First-principles data

- α-quartz SiO2, V_Si–H_i center, net spin moment of 1 μB for the 0 charge state and 0 μB for the -1, metastable (not ground-state) structure at 0 and -1: DD-r²SCAN (remark: such values missed their lab check) Franck–Condon relaxation energy in charge state 0 after a vertical transition from charge state -1 1.74 eV, dimensionless Huang–Rhys coupling constant S for the defect relaxing in charge state 0 from its charge -1 geometry 47, accepting-mode phonon energy ħΩ for charge state 0, along the 0/-1 configuration coordinate 32 meV, Franck–Condon relaxation energy in charge state -1 after a vertical transition from charge state 0 1.65 eV, dimensionless Huang–Rhys coupling constant S for the defect relaxing in charge state -1 from its charge 0 geometry 38, accepting-mode phonon energy ħΩ for charge state -1, along the 0/-1 configuration coordinate 37 meV
- Si-I, Ge_Si–Si_i center, total magnetization (μB): 0 for q = +2, 1 for q = +1: HSE (remark: one charge is never the lowest (negative U); such values missed their lab check) Franck–Condon relaxation energy in charge state +2 after a vertical transition from charge state +1 0.35 eV, dimensionless Huang–Rhys coupling constant S for the defect relaxing in charge state +2 from its charge +1 geometry 18, accepting-mode phonon energy ħΩ for charge state +2, along the +2/+1 configuration coordinate 19 meV, accepting-mode phonon energy ħΩ for charge state +1, along the +2/+1 configuration coordinate 18 meV, spectral width of the emission at T = 0 K (h⁺ capture, initial q = +1) 0.20 eV
- ZnGaInO4 [P2/m, no. 10], Ga_Zn–V_Zn center, no cation disorder, net spin moment per supercell 1 μB in charge state +2 and 0 μB in charge state +1: HISS (remark: one charge is never the lowest (negative U); such values missed their lab check) Franck–Condon relaxation energy in charge state +2 after a vertical transition from charge state +1 1.57 eV, dimensionless Huang–Rhys coupling constant S for the defect relaxing in charge state +2 from its charge +1 geometry 42, accepting-mode phonon energy ħΩ for charge state +2, along the +2/+1 configuration coordinate 34 meV, Franck–Condon relaxation energy in charge state +1 after a vertical transition from charge state +2 1.71 eV, dimensionless Huang–Rhys coupling constant S for the defect relaxing in charge state +1 from its charge +2 geometry 42, accepting-mode phonon energy ħΩ for charge state +1, along the +2/+1 configuration coordinate 37 meV
- wurtzite GaN [P63mc], Mg on Ga's site next to a vacancy of Ga, net spin 2 μB at charge +2 and 1 μB at charge +1: DD-r²SCAN (remark: the same atoms are lower as another defect; such values missed their lab check) Franck–Condon relaxation energy in charge state +2 after a vertical transition from charge state +1 0.71 eV, dimensionless Huang–Rhys coupling constant S for the defect relaxing in charge state +2 from its charge +1 geometry 18, accepting-mode phonon energy ħΩ for charge state +2, along the +2/+1 configuration coordinate 34 meV, Franck–Condon relaxation energy in charge state +1 after a vertical transition from charge state +2 0.68 eV, dimensionless Huang–Rhys coupling constant S for the defect relaxing in charge state +1 from its charge +2 geometry 17, accepting-mode phonon energy ħΩ for charge state +1, along the +2/+1 configuration coordinate 34 meV
- 4H-SiC [P63mc, no. 186], B_C–Mg_Si center, on the quasi-cubic site of C and the quasi-cubic site of Si, net spin 1 μB at charge -2 and 0 μB at charge -3: DD-r²SCAN (remark: the pair isn't bound at some charges; such values missed their lab check) Franck–Condon relaxation energy in charge state -2 after a vertical transition from charge state -3 0.38 eV, dimensionless Huang–Rhys coupling constant S for the defect relaxing in charge state -2 from its charge -3 geometry 5.0, accepting-mode phonon energy ħΩ for charge state -2, along the -2/-3 configuration coordinate 68 meV, Franck–Condon relaxation energy in charge state -3 after a vertical transition from charge state -2 0.37 eV, dimensionless Huang–Rhys coupling constant S for the defect relaxing in charge state -3 from its charge -2 geometry 4.8, accepting-mode phonon energy ħΩ for charge state -3, along the -2/-3 configuration coordinate 69 meV
- monoclinic HfO2, C_O–Sn_Hf center, at the O site with 3 Hf neighbors (average distance 2.08 Å), spin moment 0 μB in the +2 charge state and 1 μB in the +1 charge state, with the +1 charge state in a metastable structure: r²SCAN (remark: it has rearranged away from the named sites; one charge is never the lowest (negative U); such values missed their lab check) Franck–Condon relaxation energy in charge state +2 after a vertical transition from charge state +1 1.11 eV, dimensionless Huang–Rhys coupling constant S for the defect relaxing in charge state +2 from its charge +1 geometry 37, accepting-mode phonon energy ħΩ for charge state +2, along the +2/+1 configuration coordinate 24 meV, accepting-mode phonon energy ħΩ for charge state +1, along the +2/+1 configuration coordinate 19 meV
- MgO [Fm-3m, no. 225], V_Mg center, total magnetization (μB): 4 for q = +2, 3 for q = +1: DD-r²SCAN (remark: the spin is unsure; such values missed their lab check) Franck–Condon relaxation energy in charge state +2 after a vertical transition from charge state +1 1.34 eV, dimensionless Huang–Rhys coupling constant S for the defect relaxing in charge state +2 from its charge +1 geometry 21, accepting-mode phonon energy ħΩ for charge state +2, along the +2/+1 configuration coordinate 56 meV, Franck–Condon relaxation energy in charge state +1 after a vertical transition from charge state +2 1.37 eV, dimensionless Huang–Rhys coupling constant S for the defect relaxing in charge state +1 from its charge +2 geometry 20, accepting-mode phonon energy ħΩ for charge state +1, along the +2/+1 configuration coordinate 62 meV
- hexagonal La2O3 [P-3m1, no. 164], Ti_La center, N↑ − N↓ equivalent to 1 μB at q = 0 and 0 μB at q = -1, higher-lying local minimum at q = -1: DD-r²SCAN (remark: a lower electronic state was found; from an extrapolated curve; such values missed their lab check) Franck–Condon relaxation energy in charge state -1 after a vertical transition from charge state 0 0.96 eV, dimensionless Huang–Rhys coupling constant S for the defect relaxing in charge state -1 from its charge 0 geometry 28
- cubic BAs, Ni_B center, total magnetization (μB): 3 for q = 0, 2 for q = -1: HISS (remark: such values missed their lab check) Franck–Condon relaxation energy in charge state 0 after a vertical transition from charge state -1 0.16 eV, dimensionless Huang–Rhys coupling constant S for the defect relaxing in charge state 0 from its charge -1 geometry 8.0, accepting-mode phonon energy ħΩ for charge state 0, along the 0/-1 configuration coordinate 19 meV, Franck–Condon relaxation energy in charge state -1 after a vertical transition from charge state 0 0.16 eV, dimensionless Huang–Rhys coupling constant S for the defect relaxing in charge state -1 from its charge 0 geometry 8.1, accepting-mode phonon energy ħΩ for charge state -1, along the 0/-1 configuration coordinate 20 meV
- α-Al2O3, Zn_Al–H_i center, N↑ − N↓ equivalent to 0 μB at q = 0 and 1 μB at q = -1, higher-lying local minimum at q = 0: HISS (remark: one charge is never the lowest (negative U); from an extrapolated curve; such values missed their lab check) Franck–Condon relaxation energy in charge state -1 after a vertical transition from charge state 0 4.19 eV
- zinc-blende GaAs [F-43m], interstitial Ta, net spin 3 μB at charge +2 and 2 μB at charge +1: HISS (remark: such values missed their lab check) Franck–Condon relaxation energy in charge state +2 after a vertical transition from charge state +1 0.23 eV, dimensionless Huang–Rhys coupling constant S for the defect relaxing in charge state +2 from its charge +1 geometry 15, accepting-mode phonon energy ħΩ for charge state +2, along the +2/+1 configuration coordinate 14 meV, Franck–Condon relaxation energy in charge state +1 after a vertical transition from charge state +2 0.21 eV, dimensionless Huang–Rhys coupling constant S for the defect relaxing in charge state +1 from its charge +2 geometry 12, accepting-mode phonon energy ħΩ for charge state +1, along the +2/+1 configuration coordinate 17 meV
- monoclinic ZrO2 [P21/c], Au on Zr's site, net spin 1 μB at charge -2 and 0 μB at charge -3, in a metastable form at charge -2: HSE (remark: it has rearranged away from the named sites; such values missed their lab check) Franck–Condon relaxation energy in charge state -2 after a vertical transition from charge state -3 1.62 eV, Franck–Condon relaxation energy in charge state -3 after a vertical transition from charge state -2 1.71 eV
- cubic Y2O3 [Ia-3, no. 206], H_i center, total magnetization (μB): 0 for q = +1, 1 for q = 0: r²SCAN (remark: one charge is never the lowest (negative U); from an extrapolated curve; such values missed their lab check) Franck–Condon relaxation energy in charge state 0 after a vertical transition from charge state +1 1.14 eV, dimensionless Huang–Rhys coupling constant S for the defect relaxing in charge state 0 from its charge +1 geometry 31
- zinc-blende BN, Ti_B center, total magnetization (μB): 0 for q = +1, 1 for q = 0: HISS (remark: such values missed their lab check) Franck–Condon relaxation energy in charge state +1 after a vertical transition from charge state 0 0.57 eV, dimensionless Huang–Rhys coupling constant S for the defect relaxing in charge state +1 from its charge 0 geometry 4.6, accepting-mode phonon energy ħΩ for charge state +1, along the +1/0 configuration coordinate 112 meV, Franck–Condon relaxation energy in charge state 0 after a vertical transition from charge state +1 0.59 eV, dimensionless Huang–Rhys coupling constant S for the defect relaxing in charge state 0 from its charge +1 geometry 4.8, accepting-mode phonon energy ħΩ for charge state 0, along the +1/0 configuration coordinate 114 meV
- zinc-blende ZnS [F-43m, no. 216], V_S center, total magnetization (μB): 1 for q = -1, 0 for q = -2: HSE (remark: such values missed their lab check) Franck–Condon relaxation energy in charge state -1 after a vertical transition from charge state -2 0.56 eV, dimensionless Huang–Rhys coupling constant S for the defect relaxing in charge state -1 from its charge -2 geometry 30, accepting-mode phonon energy ħΩ for charge state -1, along the -1/-2 configuration coordinate 17 meV, Franck–Condon relaxation energy in charge state -2 after a vertical transition from charge state -1 0.59 eV, dimensionless Huang–Rhys coupling constant S for the defect relaxing in charge state -2 from its charge -1 geometry 27, accepting-mode phonon energy ħΩ for charge state -2, along the -1/-2 configuration coordinate 20 meV
- cubic diamond (C), Li_C center, total magnetization (μB): 2 for q = -1, 1 for q = -2: DD-r²SCAN (remark: such values missed their lab check) Franck–Condon relaxation energy in charge state -1 after a vertical transition from charge state -2 0.17 eV, dimensionless Huang–Rhys coupling constant S for the defect relaxing in charge state -1 from its charge -2 geometry 2.2, accepting-mode phonon energy ħΩ for charge state -1, along the -1/-2 configuration coordinate 78 meV, Franck–Condon relaxation energy in charge state -2 after a vertical transition from charge state -1 0.18 eV, dimensionless Huang–Rhys coupling constant S for the defect relaxing in charge state -2 from its charge -1 geometry 2.2, accepting-mode phonon energy ħΩ for charge state -2, along the -1/-2 configuration coordinate 82 meV
- wurtzite ZnO [P63mc], P on O's site, net spin 0 μB at charge +7 and 1 μB at charge +6: r²SCAN (remark: it has rearranged away from the named sites; the same atoms are lower as another defect; an unsure charge correction; one charge would lose its carrier to a band; from an extrapolated curve; such values missed their lab check) Franck–Condon relaxation energy in charge state +6 after a vertical transition from charge state +7 1.03 eV
- rutile TiO2 [P42/mnm], vacancy of Ti, net spin 1 μB at charge -1 and 0 μB at charge -2, in a metastable form at charge -2: DD-r²SCAN (remark: one charge is never the lowest (negative U); depends on the cell's size; such values missed their lab check) Franck–Condon relaxation energy in charge state -1 after a vertical transition from charge state -2 1.51 eV, dimensionless Huang–Rhys coupling constant S for the defect relaxing in charge state -1 from its charge -2 geometry 42, accepting-mode phonon energy ħΩ for charge state -1, along the -1/-2 configuration coordinate 32 meV, Franck–Condon relaxation energy in charge state -2 after a vertical transition from charge state -1 1.51 eV, dimensionless Huang–Rhys coupling constant S for the defect relaxing in charge state -2 from its charge -1 geometry 35, accepting-mode phonon energy ħΩ for charge state -2, along the -1/-2 configuration coordinate 39 meV
- bromellite (BeO), V_Be center, total magnetization (μB): 3 for q = +1, 2 for q = 0: r²SCAN (remark: such values missed their lab check) Franck–Condon relaxation energy in charge state +1 after a vertical transition from charge state 0 0.60 eV, dimensionless Huang–Rhys coupling constant S for the defect relaxing in charge state +1 from its charge 0 geometry 5.6, accepting-mode phonon energy ħΩ for charge state +1, along the +1/0 configuration coordinate 81 meV, Franck–Condon relaxation energy in charge state 0 after a vertical transition from charge state +1 0.66 eV, dimensionless Huang–Rhys coupling constant S for the defect relaxing in charge state 0 from its charge +1 geometry 6.0, accepting-mode phonon energy ħΩ for charge state 0, along the +1/0 configuration coordinate 89 meV
- beta-Ga2O3 [C2/m], Zr on Ga's site next to a vacancy of Ga, on the Ga site with 4 O neighbours at a mean 1.84 Å and the Ga site with 4 O neighbours at a mean 1.84 Å, net spin 2 μB at charge +2 and 1 μB at charge +1: DD-r²SCAN (remark: the same atoms are lower as another defect; one charge is never the lowest (negative U); the pair isn't bound at some charges; such values missed their lab check) Franck–Condon relaxation energy in charge state +2 after a vertical transition from charge state +1 1.63 eV, Franck–Condon relaxation energy in charge state +1 after a vertical transition from charge state +2 2.67 eV
- zinc-blende BP [F-43m], K on B's site: r²SCAN with HSE06 band edges (remark: not converged with the cell's size; unreliable, as a larger cell changes the relaxation energy greatly) Franck–Condon relaxation energy on electron trapping by the +1 charge state 0.44 eV, mean phonon energy ħω for electron capture at q = +1 29 meV
- CaF2 [Fm-3m, no. 225], O_F center, total magnetization (μB): 1 for q = 0, 0 for q = -1: HISS (remark: such values missed their lab check) Franck–Condon relaxation energy in charge state 0 after a vertical transition from charge state -1 1.99 eV, dimensionless Huang–Rhys coupling constant S for the defect relaxing in charge state 0 from its charge -1 geometry 50, accepting-mode phonon energy ħΩ for charge state 0, along the 0/-1 configuration coordinate 35 meV, Franck–Condon relaxation energy in charge state -1 after a vertical transition from charge state 0 2.06 eV, dimensionless Huang–Rhys coupling constant S for the defect relaxing in charge state -1 from its charge 0 geometry 48, accepting-mode phonon energy ħΩ for charge state -1, along the 0/-1 configuration coordinate 39 meV
- sinoite (Si2N2O), Ge_Si center, total magnetization (μB): 0 for q = 0, 1 for q = -1: HSE (remark: one charge is never the lowest (negative U); such values missed their lab check) Franck–Condon relaxation energy in charge state 0 after a vertical transition from charge state -1 2.29 eV, dimensionless Huang–Rhys coupling constant S for the defect relaxing in charge state 0 from its charge -1 geometry 61, accepting-mode phonon energy ħΩ for charge state 0, along the 0/-1 configuration coordinate 35 meV, accepting-mode phonon energy ħΩ for charge state -1, along the 0/-1 configuration coordinate 37 meV, spectral width of the emission at T = 0 K (h⁺ capture, initial q = -1) 0.72 eV
- rutile SnO2 [P42/mnm], N on O's site, net spin 1 μB at charge +4 and 2 μB at charge +3, in a metastable form at charge +4: HSE (remark: it has rearranged away from the named sites; the same atoms are lower as another defect; one charge is never the lowest (negative U); an unsure charge correction; from an extrapolated curve; such values missed their lab check) Franck–Condon relaxation energy in charge state +4 after a vertical transition from charge state +3 2.40 eV, Franck–Condon relaxation energy in charge state +3 after a vertical transition from charge state +4 3.83 eV